{"formula": "IrO2", "sg": "No. 136", "case": "Sb in solid solution, chemical potentials bounded by the elemental phases or spontaneous vacancy formation, competing compounds not considered", "xc": "RPBE on r2SCAN geometries", "remark": "not checked against measurements; this route is in doubt", "activation energy for interstitial diffusion at equilibrium under Ir-rich conditions, referenced to the most stable site [eV]": 6.81, "activation energy for interstitial diffusion at equilibrium under O-rich conditions, referenced to the most stable site [eV]": 8.63}
{"formula": "Ti2N", "sg": "No. 136", "case": "Na in solid solution, chemical potentials bounded by the elemental phases or spontaneous vacancy formation, competing compounds not considered", "xc": "optB86b-vdW on r2SCAN geometries", "remark": "not checked against measurements", "activation energy for interstitial diffusion at equilibrium under Ti-rich conditions, referenced to the most stable site [eV]": 2.16, "activation energy for interstitial diffusion at equilibrium under N-rich conditions, referenced to the most stable site [eV]": 4.34}
{"formula": "TaN", "sg": "P-62m", "case": "dissolved Ru, rich limits set by the pure elements or spontaneous vacancies, ignoring other compounds", "xc": "r²SCAN", "remark": "not checked against measurements; may not be converged with the cell's size; this route is in doubt", "activation energy for interstitial diffusion at equilibrium under Ta-rich conditions, referenced to the most stable site [eV]": 7.01, "activation energy for interstitial diffusion at equilibrium under N-rich conditions, referenced to the most stable site [eV]": 9.71}
{"formula": "IrSi", "sg": "No. 62", "case": "Ga in solid solution, chemical potentials bounded by the elemental phases or spontaneous vacancy formation, competing compounds not considered", "xc": "optB86b-vdW on r2SCAN geometries", "remark": "not checked against measurements", "activation energy for interstitial diffusion at equilibrium under Ir-rich conditions, referenced to the most stable site [eV]": 2.92, "activation energy for interstitial diffusion at equilibrium under Si-rich conditions, referenced to the most stable site [eV]": 2.71}
{"formula": "W", "sg": "No. 223", "case": "Mn in solid solution", "xc": "PBEsol on r2SCAN geometries", "remark": "the same calculation in r2SCAN missed its lab check", "equilibrium Ea for interstitial diffusion, from the ground-state site [eV]": 5.42}
{"formula": "NbC", "sg": "Fm-3m", "case": "dissolved Ta, rich limits set by the pure elements or spontaneous vacancies, ignoring other compounds", "xc": "r²SCAN", "remark": "not checked against measurements; this route is in doubt", "activation energy for interstitial diffusion at equilibrium under Nb-rich conditions, referenced to the most stable site [eV]": 12.07, "activation energy for interstitial diffusion at equilibrium under C-rich conditions, referenced to the most stable site [eV]": 12.13}
{"formula": "TiSi", "sg": "No. 62", "case": "Os in solid solution, chemical potentials bounded by the elemental phases or spontaneous vacancy formation, competing compounds not considered", "xc": "optB86b-vdW on r2SCAN geometries", "remark": "not checked against measurements", "activation energy for interstitial diffusion at equilibrium under Ti-rich conditions, referenced to the most stable site [eV]": 5.29, "activation energy for interstitial diffusion at equilibrium under Si-rich conditions, referenced to the most stable site [eV]": 4.92}
{"formula": "MoC", "sg": "No. 187", "case": "Zn in solid solution, chemical potentials bounded by the elemental phases or spontaneous vacancy formation, competing compounds not considered", "xc": "optB86b-vdW on r2SCAN geometries", "remark": "not checked against measurements", "activation energy for interstitial diffusion at equilibrium under Mo-rich conditions, referenced to the most stable site [eV]": 4.36, "activation energy for interstitial diffusion at equilibrium under C-rich conditions, referenced to the most stable site [eV]": 4.81}
{"formula": "Ta2N", "sg": "No. 162", "case": "Ir in solid solution, chemical potentials bounded by the elemental phases or spontaneous vacancy formation, competing compounds not considered", "xc": "optB86b-vdW on r2SCAN geometries", "remark": "not checked against measurements; a lower, disordered structure isn't counted; this route is in doubt", "activation energy for interstitial diffusion at equilibrium under Ta-rich conditions, referenced to the most stable site [eV]": 4.76, "activation energy for interstitial diffusion at equilibrium under N-rich conditions, referenced to the most stable site [eV]": 6.31}
{"formula": "WN", "sg": "No. 221", "case": "Y in solid solution, chemical potentials bounded by the elemental phases or spontaneous vacancy formation, competing compounds not considered", "xc": "RPBE on r2SCAN geometries", "remark": "not checked against measurements", "activation energy for interstitial diffusion at equilibrium under W-rich conditions, referenced to the most stable site [eV]": 6.17, "activation energy for interstitial diffusion at equilibrium under N-rich conditions, referenced to the most stable site [eV]": 6.23}
{"formula": "W2C", "sg": "No. 162", "case": "Zn in solid solution, chemical potentials bounded by the elemental phases or spontaneous vacancy formation, competing compounds not considered", "xc": "r²SCAN", "remark": "not checked against measurements", "activation energy for interstitial diffusion at equilibrium under W-rich conditions, referenced to the most stable site [eV]": 4.71, "activation energy for interstitial diffusion at equilibrium under C-rich conditions, referenced to the most stable site [eV]": 4.75}
{"formula": "ZrSi2", "sg": "Cmcm", "case": "dissolved Li, rich limits set by the pure elements or spontaneous vacancies, ignoring other compounds", "xc": "r²SCAN", "remark": "not checked against measurements", "activation energy for interstitial diffusion at equilibrium under Zr-rich conditions, referenced to the most stable site [eV]": 3.40, "activation energy for interstitial diffusion at equilibrium under Si-rich conditions, referenced to the most stable site [eV]": 2.61}
{"formula": "Ta4N5", "sg": "No. 87", "case": "W in solid solution, chemical potentials bounded by the elemental phases or spontaneous vacancy formation, competing compounds not considered", "xc": "PBEsol on r2SCAN geometries", "remark": "not checked against measurements", "activation energy for interstitial diffusion at equilibrium under Ta-rich conditions, referenced to the most stable site [eV]": 5.49, "activation energy for interstitial diffusion at equilibrium under N-rich conditions, referenced to the most stable site [eV]": 8.33}
{"formula": "Ti5Si3", "sg": "No. 193", "case": "Cd in solid solution, chemical potentials bounded by the elemental phases or spontaneous vacancy formation, competing compounds not considered", "xc": "PBEsol on r2SCAN geometries", "remark": "not checked against measurements; this route is in doubt", "activation energy for interstitial diffusion at equilibrium under Ti-rich conditions, referenced to the most stable site [eV]": 2.74, "activation energy for interstitial diffusion at equilibrium under Si-rich conditions, referenced to the most stable site [eV]": 3.00}
{"formula": "RhSi", "sg": "No. 62", "case": "Ga in solid solution, chemical potentials bounded by the elemental phases or spontaneous vacancy formation, competing compounds not considered", "xc": "optB86b-vdW on r2SCAN geometries", "remark": "not checked against measurements", "activation energy for interstitial diffusion at equilibrium under Rh-rich conditions, referenced to the most stable site [eV]": 3.84, "activation energy for interstitial diffusion at equilibrium under Si-rich conditions, referenced to the most stable site [eV]": 2.27}
{"formula": "ZrN", "sg": "Fm-3m", "case": "dissolved Pd, rich limits set by the pure elements or spontaneous vacancies, ignoring other compounds", "xc": "PBEsol on r2SCAN geometries", "remark": "not checked against measurements", "activation energy for interstitial diffusion at equilibrium under Zr-rich conditions, referenced to the most stable site [eV]": 6.37, "activation energy for interstitial diffusion at equilibrium under N-rich conditions, referenced to the most stable site [eV]": 7.68}
{"formula": "Pd2Si", "sg": "No. 189", "case": "Ag in solid solution, chemical potentials bounded by the elemental phases or spontaneous vacancy formation, competing compounds not considered", "xc": "PBEsol on r2SCAN geometries", "remark": "not checked against measurements; this route is in doubt", "activation energy for interstitial diffusion at equilibrium under Pd-rich conditions, referenced to the most stable site [eV]": 4.61, "activation energy for interstitial diffusion at equilibrium under Si-rich conditions, referenced to the most stable site [eV]": 4.81}
{"formula": "RuSi", "sg": "Pm-3m", "case": "dissolved Zn, rich limits set by the pure elements or spontaneous vacancies, ignoring other compounds", "xc": "RPBE on r2SCAN geometries", "remark": "not checked against measurements", "activation energy for interstitial diffusion at equilibrium under Ru-rich conditions, referenced to the most stable site [eV]": 7.12, "activation energy for interstitial diffusion at equilibrium under Si-rich conditions, referenced to the most stable site [eV]": 6.65}
{"formula": "Mo2C", "sg": "No. 60", "case": "Au in solid solution, chemical potentials bounded by the elemental phases or spontaneous vacancy formation, competing compounds not considered", "xc": "optB86b-vdW on r2SCAN geometries", "remark": "not checked against measurements", "activation energy for interstitial diffusion at equilibrium under Mo-rich conditions, referenced to the most stable site [eV]": 4.46, "activation energy for interstitial diffusion at equilibrium under C-rich conditions, referenced to the most stable site [eV]": 4.74}
{"formula": "Nb2N", "sg": "No. 162", "case": "Ir in solid solution, chemical potentials bounded by the elemental phases or spontaneous vacancy formation, competing compounds not considered", "xc": "PBEsol on r2SCAN geometries", "remark": "not checked against measurements; a lower, disordered structure isn't counted; this route is in doubt", "activation energy for interstitial diffusion at equilibrium under Nb-rich conditions, referenced to the most stable site [eV]": 4.01, "activation energy for interstitial diffusion at equilibrium under N-rich conditions, referenced to the most stable site [eV]": 5.61}
{"formula": "TaSi2", "sg": "No. 180", "case": "Fe in solid solution, chemical potentials bounded by the elemental phases or spontaneous vacancy formation, competing compounds not considered", "xc": "PBEsol on r2SCAN geometries", "remark": "not checked against measurements", "activation energy for interstitial diffusion at equilibrium under Ta-rich conditions, referenced to the most stable site [eV]": 3.64, "activation energy for interstitial diffusion at equilibrium under Si-rich conditions, referenced to the most stable site [eV]": 4.27}
{"formula": "Mo3Si", "sg": "No. 223", "case": "W in solid solution, chemical potentials bounded by the elemental phases or spontaneous vacancy formation, competing compounds not considered", "xc": "RPBE on r2SCAN geometries", "remark": "not checked against measurements", "activation energy for interstitial diffusion at equilibrium under Mo-rich conditions, referenced to the most stable site [eV]": 8.33, "activation energy for interstitial diffusion at equilibrium under Si-rich conditions, referenced to the most stable site [eV]": 8.74}
{"formula": "TiSi2", "sg": "No. 63", "case": "Pt in solid solution, chemical potentials bounded by the elemental phases or spontaneous vacancy formation, competing compounds not considered", "xc": "r²SCAN", "remark": "not checked against measurements", "activation energy for interstitial diffusion at equilibrium under Ti-rich conditions, referenced to the most stable site [eV]": 5.58, "activation energy for interstitial diffusion at equilibrium under Si-rich conditions, referenced to the most stable site [eV]": 4.88}
{"formula": "TiC", "sg": "No. 225", "case": "Na in solid solution, chemical potentials bounded by the elemental phases or spontaneous vacancy formation, competing compounds not considered", "xc": "optB86b-vdW on r2SCAN geometries", "remark": "not checked against measurements", "activation energy for interstitial diffusion at equilibrium under Ti-rich conditions, referenced to the most stable site [eV]": 3.77, "activation energy for interstitial diffusion at equilibrium under C-rich conditions, referenced to the most stable site [eV]": 4.63}